{"compound": "gas-phase silylation reaction MoF₅ + SiH₄ → Mo(SiH₃)F₄ + HF", "method": "PW6B95-D3(BJ)//ωB97X-D3(BJ)", "remark": "not checked against measurements", "enthalpy change from reactants to products at 298 K [kJ/mol]": 61.5}
{"compound": "gas-phase reaction MoCpEt(CO)3 + NH3 → MoEt(NH2)(CO)3 + CpH", "method": "PBE0-D3(BJ)", "remark": "not checked against measurements", "reaction enthalpy change, ΔH_rxn (298 K) [kJ/mol]": 181.4, "entropy change of the reaction at 298 K and 1 bar [J/(mol K)]": 38}
{"compound": "insertion channel of the gas-phase SiCl₂ + Ga(CH₃)₃ reaction leading to Ga(SiCl₂CH₃)(CH₃)₂", "method": "ωB97M-V//ωB97X-D3(BJ)", "enthalpy change from reactants to products at 298 K [kJ/mol]": -168.4, "Gibbs free energy of reaction at 100 °C and 1 bar [kJ/mol]": -110.9, "Gibbs free energy of reaction at 200 °C and 1 bar [kJ/mol]": -94.8, "Gibbs free energy of reaction at 300 °C and 1 bar [kJ/mol]": -78.8, "Gibbs free energy of reaction at 400 °C and 1 bar [kJ/mol]": -62.9}
{"compound": "the gas-phase reaction RuO4 → RuO2 + O2", "method": "RPBE//PBE0-D3(BJ)", "remark": "not checked against measurements", "molar enthalpy of reaction at 298 K [kJ/mol]": 374.2}
{"compound": "gas-phase reaction AlMe2(OiPr) → AlMe2(OH) + propene", "method": "r2SCAN-D4//PBE0-D3(BJ)", "remark": "not checked against measurements", "reaction enthalpy change, ΔH_rxn (298 K) [kJ/mol]": 61.6}
{"compound": "insertion channel of the gas-phase SiH₂ + B(CH₃)₃ reaction leading to CH₃B(CH₃)SiH₂CH₃", "method": "r2SCAN-D4//ωB97X-D3(BJ)", "enthalpy change from reactants to products at 298 K [kJ/mol]": -216.0}
{"compound": "the gas-phase silylation MoO2Cl2 + SiH2Cl2 → MoO2(SiHCl2)Cl + HCl", "method": "PBE0-D3(BJ)//ωB97X-D3(BJ)", "remark": "not checked against measurements; a species has a lower, rearranged form", "enthalpy change from reactants to products at 298 K [kJ/mol]": 108.4}
{"compound": "homogeneous gas-phase protolytic reaction between WO₂Cl₂ and CH₃OH producing WO₂(CH₃O)Cl and HCl", "method": "PW6B95-D3(BJ)//ωB97X-D3(BJ)", "remark": "the same calculation in ωB97M-V missed its lab check on transition metals' reaction enthalpies", "enthalpy change from reactants to products at 298 K [kJ/mol]": -0.2}
{"compound": "the gas-phase abstraction Al(CH3)2Cl + OH → Al(CH2)(CH3)Cl + H2O", "method": "PBE0-D3(BJ)//ωB97X-D3(BJ)", "enthalpy change from reactants to products at 298 K [kJ/mol]": -75.7}
{"compound": "gas-phase reaction Sc(MeCp)3 → Sc(cyclo[C(CH2)CHCHCHCH])(MeCp) + cyclo[C(CH3)CHCH2CHCH]", "method": "ωB97M-V//PBE0-D3(BJ)", "remark": "not checked against measurements", "molar enthalpy of reaction at 298 K [kJ/mol]": 201.3}
{"compound": "gas-phase reaction HfCp2Cl2 + SiH(OSiH3)3 → Hf(Si(OSiH3)3)Cp2Cl + HCl", "system": "second reactant: a molecular model of a hydride; surface modeled: silica", "method": "r2SCAN-D4//ωB97X-D3(BJ)", "remark": "not checked against measurements", "enthalpy change from reactants to products at 298 K [kJ/mol]": 156.9}
{"compound": "the gas-phase reaction Te(OMe)2 + NH3 → Te(NH2)(OMe) + MeOH", "method": "ωB97M(2)//PBE0-D3(BJ)", "remark": "not checked against measurements", "reaction enthalpy change, ΔH_rxn (298 K) [kJ/mol]": 8.2}